the aqueous cleavage of the Si-O bond of Si(CH3)3-OSi(OH)3 (a cluster model of a silylated oxide or low-k film) by H3PO4 (direct mechanism with no adduct intermediate, 3 additional explicit waters, etchant concentration 1 mol/L) was studied in ωB97M-V/SMD//B3LYP-D4 (remark: this method missed its lab check), where its ΔE‡_elec(gas) contribution to ΔG‡ (25 °C) equals -20.1 kJ mol⁻¹, its ΔΔG‡_solv (continuum model, 25 °C) equals 60.7 kJ mol⁻¹, its vibrational zero-point term in the activation Gibbs energy at T = 25 °C equals 3.3 kJ mol⁻¹, its thermal contribution to the activation enthalpy (excluding zero-point energy) at 25 °C equals -1.4 kJ mol⁻¹ and its −TΔ‡S (25 °C) equals 60.3 kJ mol⁻¹. Within ωB97M-V/SMD//B3LYP-D4, the aqueous reaction between the F⁻ anion and Si(CH2SiH3)2F-CH2SiH3 (a cluster analogue of SiC or SiCO) that breaks the Si–C linkage (explicit solvation by 3 further H2O, 1 mol dm⁻³ etchant, by an associative mechanism) (remark: this method missed its lab check) is found to have a ΔE‡_elec(gas) contribution to ΔG‡ (25 °C) of 6.4 kJ mol⁻¹, a ΔΔG‡_solv (continuum model, 25 °C) of 88.4 kJ mol⁻¹, a vibrational zero-point term in the activation Gibbs energy at T = 25 °C of 3.3 kJ mol⁻¹, a thermal contribution to the activation enthalpy (excluding zero-point energy) at 25 °C of -1.7 kJ mol⁻¹ and a −TΔ‡S (25 °C) of 61.4 kJ mol⁻¹. Within ωB97M-V/SMD//B3LYP-D4, the aqueous cleavage of the Si-Si bond of Si(OSiH3)(SiH3)(OH)-SiH3 (a cluster model of silicon with oxygen) by water (neat H₂O, associative path, 3 added explicit H₂O) (remark: this method missed its lab check) is found to have a ΔE‡_elec(gas) contribution to ΔG‡ (25 °C) of 89.9 kJ mol⁻¹, a ΔΔG‡_solv (continuum model, 25 °C) of -50.7 kJ mol⁻¹, a vibrational zero-point term in the activation Gibbs energy at T = 25 °C of 2.0 kJ mol⁻¹, a thermal contribution to the activation enthalpy (excluding zero-point energy) at 25 °C of -3.3 kJ mol⁻¹ and a −TΔ‡S (25 °C) of 49.8 kJ mol⁻¹. Within ωB97M-V/SMD//B3LYP-D4, the aqueous oxidation of the Si-Si bond of Si(OH)3-SiH2BH3⁻ (a cluster model of boron-doped silicon) by peracetic acid (extra explicit H2O: 3, etchant: 1 mol/L, mechanism: one-step oxidation) (remark: this method missed its lab check) is found to have a ΔE‡_elec(gas) contribution to ΔG‡ (25 °C) of -12.1 kJ mol⁻¹, a ΔΔG‡_solv (continuum model, 25 °C) of 45.0 kJ mol⁻¹, a vibrational zero-point term in the activation Gibbs energy at T = 25 °C of 6.8 kJ mol⁻¹, a thermal contribution to the activation enthalpy (excluding zero-point energy) at 25 °C of -2.3 kJ mol⁻¹ and a −TΔ‡S (25 °C) of 59.5 kJ mol⁻¹. Within ωB97M-V/SMD//B3LYP-D4, the aqueous oxidation of the Si-Si bond of SiH(OSiH3)(SiH3)-SiH3 (a cluster model of silicon's native oxide) by H2O2 (3 extra explicit H2O, [etchant] = 1 M, multistep oxidation pathway) (remark: this method missed its lab check) is found to have a ΔE‡_elec(gas) contribution to ΔG‡ (25 °C) of 26.5 kJ mol⁻¹, a ΔΔG‡_solv (continuum model, 25 °C) of 11.6 kJ mol⁻¹, a vibrational zero-point term in the activation Gibbs energy at T = 25 °C of -3.5 kJ mol⁻¹, a thermal contribution to the activation enthalpy (excluding zero-point energy) at 25 °C of -4.7 kJ mol⁻¹ and a −TΔ‡S (25 °C) of 63.7 kJ mol⁻¹. the aqueous cleavage of the Si-O bond of Si(OSi(OH)3)2F-OSi(OH)3 (a cluster model of SiO2) by H3PO4 (explicit solvation by 3 further H2O, 1 mol dm⁻³ etchant, by an associative mechanism) was studied in ωB97M-V/SMD//B3LYP-D4 (remark: this method missed its lab check), where its ΔE‡_elec(gas) contribution to ΔG‡ (25 °C) equals -90.6 kJ mol⁻¹, its ΔΔG‡_solv (continuum model, 25 °C) equals 84.1 kJ mol⁻¹, its vibrational zero-point term in the activation Gibbs energy at T = 25 °C equals 8.8 kJ mol⁻¹, its thermal contribution to the activation enthalpy (excluding zero-point energy) at 25 °C equals -8.8 kJ mol⁻¹ and its −TΔ‡S (25 °C) equals 79.3 kJ mol⁻¹. Within ωB97M-V/SMD//B3LYP-D4, the aqueous cleavage of the Si-N bond of Si(NHSiH3)2F-NHSiH3 (a cluster model of silicon nitride) by OH⁻ (3 further explicit waters, etchant at 1 mol/L, associative path) (remark: this method missed its lab check; ωB97M-V's Si-N barriers are far below those from measured etch rates) is found to have a ΔE‡_elec(gas) contribution to ΔG‡ (25 °C) of -80.5 kJ mol⁻¹, a ΔΔG‡_solv (continuum model, 25 °C) of 59.7 kJ mol⁻¹, a vibrational zero-point term in the activation Gibbs energy at T = 25 °C of 11.7 kJ mol⁻¹, a thermal contribution to the activation enthalpy (excluding zero-point energy) at 25 °C of -3.3 kJ mol⁻¹ and a −TΔ‡S (25 °C) of 62.5 kJ mol⁻¹. the aqueous cleavage of the B-N bond of B(OH)2-NHB(NH2)2 (a cluster model of boron nitride) by HF2⁻ (explicit solvation by 3 further H2O, 1 mol dm⁻³ etchant, by an associative mechanism) was studied in ωB97M-V/SMD//B3LYP-D4 (remark: this method missed its lab check), where its ΔE‡_elec(gas) contribution to ΔG‡ (25 °C) equals 16.3 kJ mol⁻¹, its ΔΔG‡_solv (continuum model, 25 °C) equals -32.8 kJ mol⁻¹, its vibrational zero-point term in the activation Gibbs energy at T = 25 °C equals 19.2 kJ mol⁻¹, its thermal contribution to the activation enthalpy (excluding zero-point energy) at 25 °C equals -2.5 kJ mol⁻¹ and its −TΔ‡S (25 °C) equals 58.3 kJ mol⁻¹. the aqueous cleavage of the Si-Cl bond of Si(OSiH3)3-Cl (a cluster model of SiO2 with leftover Cl) by water (helped by HF) (explicit solvation by 3 further H2O, 1 mol dm⁻³ etchant, by an associative mechanism) was studied in ωB97M-V/SMD//B3LYP-D4 (remark: this method missed its lab check), where its ΔE‡_elec(gas) contribution to ΔG‡ (25 °C) equals -7.6 kJ mol⁻¹, its ΔΔG‡_solv (continuum model, 25 °C) equals -12.2 kJ mol⁻¹, its vibrational zero-point term in the activation Gibbs energy at T = 25 °C equals 11.2 kJ mol⁻¹, its thermal contribution to the activation enthalpy (excluding zero-point energy) at 25 °C equals -1.5 kJ mol⁻¹ and its −TΔ‡S (25 °C) equals 64.1 kJ mol⁻¹. the wet-etch step in which H3PO4 in water breaks the Al-O bond of the Al2O3 cluster model Al(OH)F(H2O)-OAl(OH)2(H2O) (3 additional explicit water molecules, 1 M etchant, pathway in which the metal first binds the incoming group) was studied in ωB97M-V/SMD//B3LYP-D4 (remark: this method missed its lab check; the metal has fewer neighbors than in many solids, so may react far more easily than its film; the metal may hold too few waters; ωB97M-V's barriers on metals are below measured ones; forms with a further bridge, which can be much lower, were left out), where its ΔE‡_elec(gas) contribution to ΔG‡ (25 °C) equals 115.2 kJ mol⁻¹, its ΔΔG‡_solv (continuum model, 25 °C) equals -56.5 kJ mol⁻¹, its vibrational zero-point term in the activation Gibbs energy at T = 25 °C equals -9.1 kJ mol⁻¹, its thermal contribution to the activation enthalpy (excluding zero-point energy) at 25 °C equals 1.3 kJ mol⁻¹ and its −TΔ‡S (25 °C) equals -4.9 kJ mol⁻¹. the aqueous cleavage of the Si-O bond of Si(OH)2F-OSi(OH)3 (a cluster model of SiO2) by H2PO4⁻ (3 further explicit waters, etchant at 1 mol/L, associative path) was studied in ωB97M-V/SMD//B3LYP-D4 (remark: this method missed its lab check), where its ΔE‡_elec(gas) contribution to ΔG‡ (25 °C) equals 146.7 kJ mol⁻¹, its ΔΔG‡_solv (continuum model, 25 °C) equals -92.0 kJ mol⁻¹, its vibrational zero-point term in the activation Gibbs energy at T = 25 °C equals -6.3 kJ mol⁻¹, its thermal contribution to the activation enthalpy (excluding zero-point energy) at 25 °C equals -1.4 kJ mol⁻¹ and its −TΔ‡S (25 °C) equals 3.3 kJ mol⁻¹. Within ωB97M-V/SMD//B3LYP-D4, H2O2 oxidation of the Ge–Ge linkage of GeH(GeH3)2-GeH3 (a molecular model of germanium) in water (extra explicit H2O: 3, etchant: 1 mol/L, mechanism: one-step oxidation) (remark: this method missed its lab check; B3LYP-D4 and ωB97M-V disagree, so the saddle may be misplaced; probably too high, as this functional overestimates saddles with a long O-O bond; ωB97M-V's barriers for Ge and SiGe are far above those from measured etch rates) is found to have a ΔE‡_elec(gas) contribution to ΔG‡ (25 °C) of 78.2 kJ mol⁻¹, a ΔΔG‡_solv (continuum model, 25 °C) of 50.7 kJ mol⁻¹, a vibrational zero-point term in the activation Gibbs energy at T = 25 °C of -2.4 kJ mol⁻¹, a thermal contribution to the activation enthalpy (excluding zero-point energy) at 25 °C of 1.4 kJ mol⁻¹ and a −TΔ‡S (25 °C) of 50.9 kJ mol⁻¹. the Si-C bond-breaking step in wet etching of low-k OSG (modeled by the SiF3-CH3 cluster) by aqueous F⁻ (explicit solvation by 2 further H2O, 1 mol dm⁻³ etchant, by an associative mechanism) was studied in ωB97M-V/SMD//B3LYP-D4 (remark: this method missed its lab check), where its ΔE‡_elec(gas) contribution to ΔG‡ (25 °C) equals 153.8 kJ mol⁻¹, its ΔΔG‡_solv (continuum model, 25 °C) equals -21.4 kJ mol⁻¹, its vibrational zero-point term in the activation Gibbs energy at T = 25 °C equals -9.5 kJ mol⁻¹, its thermal contribution to the activation enthalpy (excluding zero-point energy) at 25 °C equals -4.1 kJ mol⁻¹ and its −TΔ‡S (25 °C) equals 11.2 kJ mol⁻¹. Si–O bond cleavage in Si(OH)2F-OSiH3 (SiO2 cluster model) by HF with acetic acid in aqueous solution (3 additional explicit water molecules, 1 M preassociated etchant, associative pathway) was studied in ωB97M-V/SMD//B3LYP-D4 (remark: this method missed its lab check), where its ΔE‡_elec(gas) contribution to ΔG‡ (25 °C) equals -20.6 kJ mol⁻¹, its ΔΔG‡_solv (continuum model, 25 °C) equals -8.9 kJ mol⁻¹, its vibrational zero-point term in the activation Gibbs energy at T = 25 °C equals 11.6 kJ mol⁻¹, its thermal contribution to the activation enthalpy (excluding zero-point energy) at 25 °C equals -3.9 kJ mol⁻¹ and its −TΔ‡S (25 °C) equals 64.0 kJ mol⁻¹. the aqueous-phase scission of the Si-C linkage by HF2⁻ in the Si(OH)F2-CH3 cluster representing an organosilicate low-κ dielectric (explicit solvation by 3 further H2O, 1 mol dm⁻³ etchant, by an associative mechanism) was studied in ωB97M-V/SMD//B3LYP-D4 (remark: this method missed its lab check; B3LYP-D4 and ωB97M-V disagree, so the saddle may be misplaced), where its ΔE‡_elec(gas) contribution to ΔG‡ (25 °C) equals 22.9 kJ mol⁻¹, its ΔΔG‡_solv (continuum model, 25 °C) equals 36.0 kJ mol⁻¹, its vibrational zero-point term in the activation Gibbs energy at T = 25 °C equals 7.5 kJ mol⁻¹, its thermal contribution to the activation enthalpy (excluding zero-point energy) at 25 °C equals -1.9 kJ mol⁻¹ and its −TΔ‡S (25 °C) equals 57.6 kJ mol⁻¹. the aqueous cleavage of the Si-Ge bond of SiH2(GeH3)-GeH3 (a cluster model of SiGe) by water (helped by HF) (3 further explicit waters, etchant at 1 mol/L, direct path with no adduct) was studied in ωB97M-V/SMD//B3LYP-D4 (remark: this method missed its lab check; ωB97M-V's barriers for Ge and SiGe are far above those from measured etch rates), where its ΔE‡_elec(gas) contribution to ΔG‡ (25 °C) equals 128.5 kJ mol⁻¹, its ΔΔG‡_solv (continuum model, 25 °C) equals -54.4 kJ mol⁻¹, its vibrational zero-point term in the activation Gibbs energy at T = 25 °C equals -3.0 kJ mol⁻¹, its thermal contribution to the activation enthalpy (excluding zero-point energy) at 25 °C equals 0.1 kJ mol⁻¹ and its −TΔ‡S (25 °C) equals 53.0 kJ mol⁻¹. the cleavage of the Si–Si bond in the Si cluster model SiF3-SiH3 by aqueous F⁻ (explicit solvation by 3 further H2O, 1 mol dm⁻³ etchant, by an associative mechanism) was studied in ωB97M-V/SMD//B3LYP-D4 (remark: this method missed its lab check), where its ΔE‡_elec(gas) contribution to ΔG‡ (25 °C) equals 126.2 kJ mol⁻¹, its ΔΔG‡_solv (continuum model, 25 °C) equals -50.7 kJ mol⁻¹, its vibrational zero-point term in the activation Gibbs energy at T = 25 °C equals -4.7 kJ mol⁻¹, its thermal contribution to the activation enthalpy (excluding zero-point energy) at 25 °C equals -4.0 kJ mol⁻¹ and its −TΔ‡S (25 °C) equals 7.7 kJ mol⁻¹. F⁻-induced Si-O bond rupture with NH4⁺ present in the Si(OH)2F-OSi(OH)3 cluster model of SiO2 in aqueous media (3 additional explicit water molecules, 1 M preassociated etchant, associative pathway) was studied in ωB97M-V/SMD//B3LYP-D4 (remark: this method missed its lab check), where its ΔE‡_elec(gas) contribution to ΔG‡ (25 °C) equals 52.4 kJ mol⁻¹, its ΔΔG‡_solv (continuum model, 25 °C) equals 15.9 kJ mol⁻¹, its vibrational zero-point term in the activation Gibbs energy at T = 25 °C equals -8.2 kJ mol⁻¹, its thermal contribution to the activation enthalpy (excluding zero-point energy) at 25 °C equals -1.2 kJ mol⁻¹ and its −TΔ‡S (25 °C) equals 0.5 kJ mol⁻¹. Ge-H bond cleavage in GeH(SiH3)2-H (SiGe cluster model) by aqueous OH⁻ (direct mechanism with no adduct intermediate, 3 additional explicit waters, etchant concentration 1 mol/L) was studied in ωB97M-V/SMD//B3LYP-D4 (remark: this method missed its lab check; ωB97M-V's barriers for Ge and SiGe are far above those from measured etch rates), where its ΔE‡_elec(gas) contribution to ΔG‡ (25 °C) equals 38.6 kJ mol⁻¹, its ΔΔG‡_solv (continuum model, 25 °C) equals 41.1 kJ mol⁻¹, its vibrational zero-point term in the activation Gibbs energy at T = 25 °C equals -5.1 kJ mol⁻¹, its thermal contribution to the activation enthalpy (excluding zero-point energy) at 25 °C equals 0.8 kJ mol⁻¹ and its −TΔ‡S (25 °C) equals 50.1 kJ mol⁻¹. Si-N bond breaking by HF + H3O⁺ (aqueous, SiO_xN_y cluster model Si(OSiH3)2(OH)-NHSiH3) (3 additional explicit water molecules, 1 M preassociated etchant, associative pathway) was studied in ωB97M-V/SMD//B3LYP-D4 (remark: this method missed its lab check; ωB97M-V's Si-N barriers are far below those from measured etch rates), where its ΔE‡_elec(gas) contribution to ΔG‡ (25 °C) equals -119.7 kJ mol⁻¹, its ΔΔG‡_solv (continuum model, 25 °C) equals 72.7 kJ mol⁻¹, its vibrational zero-point term in the activation Gibbs energy at T = 25 °C equals 15.4 kJ mol⁻¹, its thermal contribution to the activation enthalpy (excluding zero-point energy) at 25 °C equals -1.1 kJ mol⁻¹ and its −TΔ‡S (25 °C) equals 60.2 kJ mol⁻¹. Within ωB97M-V/SMD//B3LYP-D4, aq. H2O2 oxidation of GeH(SiH3)F-SiH3 (Ge-Si bond, SiGe cluster model) (3 extra explicit H2O, [etchant] = 1 M, multistep oxidation pathway) (remark: this method missed its lab check; ωB97M-V's barriers for Ge and SiGe are far above those from measured etch rates) is found to have a ΔE‡_elec(gas) contribution to ΔG‡ (25 °C) of 13.0 kJ mol⁻¹, a ΔΔG‡_solv (continuum model, 25 °C) of 31.0 kJ mol⁻¹, a vibrational zero-point term in the activation Gibbs energy at T = 25 °C of 1.7 kJ mol⁻¹, a thermal contribution to the activation enthalpy (excluding zero-point energy) at 25 °C of -1.9 kJ mol⁻¹ and a −TΔ‡S (25 °C) of 55.8 kJ mol⁻¹. Zr-O bond scission by aqueous OH⁻ in Zr(OH)3-OSi(OH)3 (a model cluster for Zr silicate) (explicit solvation by 3 extra waters, 1 molar etchant, hydrolytic mechanism) was studied in ωB97M-V/SMD//B3LYP-D4 (remark: this method missed its lab check; the metal has fewer neighbors than in many solids, so may react far more easily than its film; the metal may hold too few waters; ωB97M-V's barriers on metals are below measured ones; forms with a further bridge, which can be much lower, were left out), where its ΔE‡_elec(gas) contribution to ΔG‡ (25 °C) equals 11.2 kJ mol⁻¹, its ΔΔG‡_solv (continuum model, 25 °C) equals 30.5 kJ mol⁻¹, its vibrational zero-point term in the activation Gibbs energy at T = 25 °C equals 1.0 kJ mol⁻¹, its thermal contribution to the activation enthalpy (excluding zero-point energy) at 25 °C equals -5.3 kJ mol⁻¹ and its −TΔ‡S (25 °C) equals 10.5 kJ mol⁻¹. Within ωB97M-V/SMD//B3LYP-D4, the wet-etch step in which H3PO4 in water breaks the Ga-As bond of the GaAs cluster model Ga(OH)2(H2O)-AsH2 (3 additional explicit water molecules, 1 M etchant, pathway in which the metal first binds the incoming group) (remark: this method missed its lab check; the metal has fewer neighbors than in many solids, so may react far more easily than its film; the metal may hold too few waters; ωB97M-V's barriers on metals are below measured ones) is found to have a ΔE‡_elec(gas) contribution to ΔG‡ (25 °C) of 130.4 kJ mol⁻¹, a ΔΔG‡_solv (continuum model, 25 °C) of -44.2 kJ mol⁻¹, a vibrational zero-point term in the activation Gibbs energy at T = 25 °C of -15.3 kJ mol⁻¹, a thermal contribution to the activation enthalpy (excluding zero-point energy) at 25 °C of -2.0 kJ mol⁻¹ and a −TΔ‡S (25 °C) of 4.1 kJ mol⁻¹. Within ωB97M-V/SMD//B3LYP-D4, aqueous-phase Ge–H bond breaking by the OH⁻ ion in GeH(GeH3)2-H (a molecular model of germanium) (direct mechanism with no adduct intermediate, 4 additional explicit waters, etchant concentration 1 mol/L) (remark: this method missed its lab check; ωB97M-V's barriers for Ge and SiGe are far above those from measured etch rates) is found to have a ΔE‡_elec(gas) contribution to ΔG‡ (25 °C) of 48.7 kJ mol⁻¹, a ΔΔG‡_solv (continuum model, 25 °C) of 21.5 kJ mol⁻¹, a vibrational zero-point term in the activation Gibbs energy at T = 25 °C of -4.0 kJ mol⁻¹, a thermal contribution to the activation enthalpy (excluding zero-point energy) at 25 °C of 0.5 kJ mol⁻¹ and a −TΔ‡S (25 °C) of 52.8 kJ mol⁻¹.